RPBE gives Co1 Pt2(103) surface [#139] (slab: large) a H adsorption energy (RPBE) of -0.37 eV, a *CO adsorption energy ΔE from RPBE of -1.45 eV and a RPBE adsorption energy difference ΔE_H − ΔE_CO of 1.08 eV.
r²SCAN gives η-Ti₄Cu₂O a G-modulus of 88 GPa and a modulus of elasticity of 224 GPa.
r²SCAN predicts that HfNbC2 [P4/mmm] has a G-modulus of 209 GPa and a modulus of elasticity of 502 GPa.
r²SCAN predicts that Hf1 Pd2 Pt6 [#71] has an atomic volume of 15.6 A^3/atom.
r²SCAN gives Ge1 O3 Sn1 [#167] an atomic volume of 15.4 A^3/atom.
r²SCAN gives stannite Cu2CdGeSe4 [I-42m] a density ρ of 5.65 g/cm3, a signed distance to the hull of all other phases (positive above) of 3 meV/atom and a cohesive energy of 3.27 eV/atom. When it is measured, the density is 5.45 g/cm³ (α, stannite type).
r²SCAN predicts that MgIn14TcO24 [P1] has a G-modulus of 66 GPa and a modulus of elasticity of 174 GPa.
HSE06+D3 predicts that B1 Cu1 Te2 [#164] has an atomic volume of 21.2 A^3/atom.
r²SCAN gives Ba1 Cs2 O8 Rb2 Sr1 Th2 [#12] an atomic volume of 20.8 A^3/atom.
r²SCAN+rVV10 predicts that Bi12 O19 Sn1 [#146] has a heat of formation of -1.35 eV/atom.
r²SCAN gives Ca2 H2 Mg3 O8 Si2 [#14] a density ρ of 2.82 g/cm3, a signed distance to the hull of all other phases (positive above) of 13 meV/atom and a cohesive energy of 5.40 eV/atom.
r²SCAN+U predicts that the (-111) surface of Ti3O4 [P-1] (on: cation) (remark: with the H2O split) has a H₂O adsorption energy (ΔE_ads) at a cationic metal or metalloid center of -1.16 eV and a ΔΔE_ads(CO − H₂O) at a metal/metalloid ion site of 0.03 eV.
r²SCAN predicts that Pt1 Ta1(111) surface [#129] has a γ_surf of 2.34 J/m².
r²SCAN predicts that the (20-21) surface of Zr5Ir3C [P63/mcm] has a γ_surf of 1.97 J/m².
r²SCAN predicts that Ho7 Pt3 [#186] has an atomic volume of 25.9 A^3/atom.
r²SCAN predicts that Cs2 Mg2 O12 Rh1 Sb3 [#81] has a density ρ of 5.05 g/cm3, a signed distance to the hull of all other phases (positive above) of -11 meV/atom and a cohesive energy of 4.47 eV/atom.
r²SCAN predicts that SrIr4PbGe2Si2 [P4/mmm] has a heat of formation of -0.54 eV/atom.
r²SCAN predicts that Sc2Zr2Tl2C3 [P-3m1] has an atomic volume of 16.9 A^3/atom.
r²SCAN gives As1 B1 Ge14 Ni16 [#6] a net magnetic moment μ of 0.00 μB/atom.
r²SCAN gives Al1 Ca2 Zn1(011) surface [#26] an adsorption energy of the undissociated NH₃ molecule with the r²SCAN meta-GGA of -0.87 eV.
r²SCAN predicts that AsSe2 [C2] has a conduction-band density of states effective mass of 0.88 m_e, a density of states effective mass of holes m_dh of 1.23 m_e, a minimum energy separation to the next conduction band for states near the CBM of 0.03 eV, an electron effective mass in the lightest direction of 0.22 m_e, an effective electron mass m_n* in the direction of largest mass of 0.75 m_e and a splitting between the spin-up and spin-down conduction band minima of 0.00 eV.
r²SCAN predicts that Al8 Cu9 Rh1 [#13] has a density ρ of 6.40 g/cm3, a signed distance to the hull of all other phases (positive above) of 24 meV/atom, a cohesive energy of 4.17 eV/atom and a density of states at the Fermi energy of 0.22 per eV per atom.
r²SCAN gives Dy8 O27 Si8 [#10] a G-modulus of 62 GPa and a modulus of elasticity of 164 GPa.
HSE predicts that Cd2 Hg1 O3 [#166] has a computed band gap of 1.31 eV.